Within DFT (PBEsol), Mn5 Y1 Zr4 in No. 123 is found to have a density of 7.390 g/cm³, a mean distance to the nearest neighbour of 2.736 Å, a lattice constant a of 3.191 Å, a lattice constant c of 16.08 Å and a mean distance from the Zr site to its first shell of neighbours of 2.848 Å.

Within HSE06 hybrid DFT, Ca1 Cu2 O2 in No. 141 is found to have a density of 4.948 g/cm³, a mean distance to the nearest neighbour of 1.936 Å, a lattice constant a of 5.301 Å, a lattice constant c of 9.515 Å and a mean distance from the Ca site to its 6 nearest neighbours of 2.527 Å.

Pd3 Si1 in No. 221 was studied in r2SCAN meta-GGA, where its density equals 10.18 g/cm³, its mean distance to the nearest neighbour equals 2.716 Å, its lattice constant a equals 3.841 Å and its mean distance from the Pd site to its 12 nearest neighbours equals 2.716 Å. Experimentally, Pd3 Si1 (Fe3C type, Pnma) has a density of 10.12 g/cm³.

Ge3 Nb2 Zr2 in No. 12 was studied in r2SCAN meta-GGA, where its density equals 7.525 g/cm³, its mean distance to the nearest neighbour equals 2.695 Å, its lattice constant a equals 10.65 Å, its lattice constant b equals 3.679 Å, its lattice constant c equals 7.158 Å and its β of the conventional cell equals 112.8 °.

PbSn4Se5 in I4/m was studied in DFT (PBEsol), where its density equals 6.671 g/cm³, its mean distance to the nearest neighbour equals 2.965 Å, its lattice constant a equals 9.468 Å, its lattice constant c equals 5.980 Å and its mean distance from the Se site to its 6 nearest neighbours equals 2.993 Å.

Within HSE06 hybrid DFT, Pb3 Se7 Zn4 in No. 8 is found to have a density of 5.875 g/cm³, a mean distance to the nearest neighbour of 2.548 Å, a lattice constant a of 13.86 Å, a lattice constant b of 4.152 Å, a lattice constant c of 14.10 Å and a β of the conventional cell of 90.69 °.

Al1 O4 W1 in No. 12 was studied in r2SCAN meta-GGA, where its density equals 7.519 g/cm³, its mean distance to the nearest neighbour equals 1.913 Å, its lattice constant a equals 5.823 Å, its lattice constant b equals 12.73 Å, its lattice constant c equals 7.153 Å and its β of the conventional cell equals 113.7 °.

Within r2SCAN meta-GGA, ordered Ba1.5Sr0.5ZnO3 in No. 5 is found to have a density of 5.923 g/cm³, a mean distance to the nearest neighbour of 2.214 Å, a lattice constant a of 5.583 Å, a lattice constant b of 13.20 Å, a lattice constant c of 5.576 Å and a β of the conventional cell of 97.64 °.

Within r2SCAN meta-GGA, ordered CoAl0.5In0.5O4 in No. 2 is found to have a density of 5.513 g/cm³, a mean distance to the nearest neighbour of 1.863 Å, a lattice constant a of 4.555 Å, a lattice constant b of 5.177 Å, a lattice constant c of 5.285 Å and a mean distance from the Co site to its 6 nearest neighbours of 1.854 Å.

C6 Cu3 Fe1 N6 in No. 162 was studied in DFT (PBEsol) (remark: doubtful), where its density equals 2.676 g/cm³, its lattice constant a equals 6.397 Å and its lattice constant c equals 7.047 Å.

Within DFT (PBEsol), Al2 Cr1 Ge1 in No. 139 is found to have a density of 5.188 g/cm³, a mean distance to the nearest neighbour of 2.653 Å, a lattice constant a of 3.752 Å, a lattice constant c of 8.122 Å and a mean distance from the Ge site to its 12 nearest neighbours of 2.727 Å.

C10H4P2S2 in No. 14 was studied in r²SCAN+D3(BJ), where its density equals 1.574 g/cm³, its mean distance to the nearest neighbour equals 1.309 Å, its lattice constant a equals 4.621 Å, its lattice constant b equals 9.676 Å, its lattice constant c equals 11.90 Å and its β of the conventional cell equals 97.44 °.

Co5 Si3 in No. 65 was studied in DFT (PBEsol), where its density equals 7.672 g/cm³, its mean distance to the nearest neighbour equals 2.326 Å, its lattice constant a equals 6.308 Å, its lattice constant b equals 7.255 Å, its lattice constant c equals 3.584 Å and its mean distance from the Si site to its first shell of neighbours equals 2.381 Å.

As1 Ge1 P1 Pb1 Sn1 in No. 1 was studied in r2SCAN meta-GGA, where its density equals 6.250 g/cm³, its mean distance to the nearest neighbour equals 2.575 Å, its lattice constant a equals 3.888 Å, its lattice constant b equals 5.163 Å, its lattice constant c equals 7.397 Å and its mean distance from the Pb site to its 4 nearest neighbours equals 3.068 Å.

Within DFT (PBEsol), C15 Ni2Gd is found to have a density of 10.28 g/cm³, a mean distance to the nearest neighbour of 2.647 Å, a lattice constant a of 7.081 Å and a mean distance from the Ni site to its 6 nearest neighbours of 2.503 Å. In experiments on it, a = 7.213 Å (C15).

Within HSE06 hybrid DFT, Br3 Tl1 Yb1 in No. 221 is found to have a density of 5.749 g/cm³.